First-principles data

B2GP-PLYP-D3(BJ)//ωB97X-D3(BJ) predicts that the gas-phase ion-pair formation e⁻ + TaO(OMe) → TaO⁻ + OCH3⁺ (rearranged) + e⁻ (remark: not checked against measurements; spin-contaminated) has a thermochemical threshold energy at 0 K of 11.13 eV.

CCSD(T)//ωB97X-D3(BJ) gives gaseous BBr2I (name: dibromoiodoborane) (remark: not checked against measurements) a vertical electron affinity of 0.52 eV, an adiabatic electron affinity of 1.06 eV and an anion vertical detachment energy of 1.93 eV.

a mean-field microkinetic model on RPBE//rev-vdW-DF2 (worse than guessing on published processes) predicts that thermal ALD of NiSi on Ni/Si-terminated NiSi(111) from Ni(acac)2, then SiH2I2 (doses: 10 Pa for 2 s then 100 Pa for 10 s, with 5 s purges, acac: acetylacetonate) (remark: this model missed its lab check; growth from the precursor alone may be false; the model has no sink for the precursor's carbon, so any that stays limits growth; some by-products' volatility is assumed; saturation is unsure, as dense layers rebuild the surface; no growth of NiSi; that may be false, as this functional puts deposition too far uphill; not yet steady) has a net Ni growth per cycle (100 °C) of 0.00 atoms/nm², a net Si growth per cycle (100 °C) of 0.00 atoms/nm², a net Ni growth per cycle (300 °C) of 0.0060 atoms/nm², a net Si growth per cycle (300 °C) of 0.0074 atoms/nm², a net Ni growth per cycle (400 °C) of 0.00 atoms/nm² and a net Si growth per cycle (400 °C) of 0.044 atoms/nm².

scalar-relativistic r2SCAN predicts that an isolated pair of neutral V and Xe atoms (lowest electronic state found, head-on collision, by centre-of-mass energy) (remark: not checked against measurements) has a distance of closest approach (at 300 eV) of 0.876 Å, a distance of closest approach (at 1000 eV) of 0.617 Å and a distance of closest approach (at 3000 eV) of 0.4354 Å.

HSE06 ΔSCF on r2SCAN geometries gives an O atom (of a hydroxyl; neighbours Ga at 1.91 Å (which has 4 O), In at 2.24 Å (5 O), Zn at 2.33 Å (5 O); H at 0.973 Å; 0.97 Å from the defect) at interstitial H (charge -1; as a hydroxyl; nearest metals Ga at 2.5 Å, Zn at 2.6 Å, Ga at 2.6 Å, In at 2.8 Å and Ga at 3.0 Å) in amorphous InGaZnO4 quenched at 270 K/ps (remark: a learned potential made the glass; metals trap two of the electrons, and in HSE06 such forms are almost never as stable as charge +1; includes a lasting rearrangement of the glass; without the cell's charged background, about 0.2 eV higher per unit of positive charge) a core-level O 1s binding-energy shift (relative to its element's mean in the defect-free film) of 1.99 eV.

r2SCAN+rVV10 on rescaled r2SCAN geometries predicts that the point defect O_i in tetragonal Ru2Al3 (space group I4/mmm, no. 139) (H2O/H2 atmosphere at 1 bar per gas, in the absence of compound formation) (remark: not checked against measurements) has a log10 of the solubility in O atoms per host atom (100 °C) of -16.1, a log10 of the solubility in O atoms per host atom (400 °C) of -9.8 and a log10 of the solubility in O atoms per host atom (800 °C) of -6.7.

ωB97X-D3(BJ) gives gaseous MoF3(NH2)⁺ (doublet, cation of: amidotrifluoromolybdenum) a Hirshfeld spin population on the amido ligand of 0.01.

optB88-vdW//r2SCAN+rVV10 predicts that the reaction OH* + EtOH → OEt* + H2O (EtOH = ethanol) on OH-terminated amorphous Al2O3 (7.2 OH nm⁻²) (1.11 nm² supercell) (remark: r2SCAN+rVV10 missed its lab check on barriers; one patch of a glass that a learned potential made; the slab has a lower form) has an activation barrier (from the adsorbed state) of 0.92 eV and a transition-state energy (relative to the separated reactants) of -0.25 eV.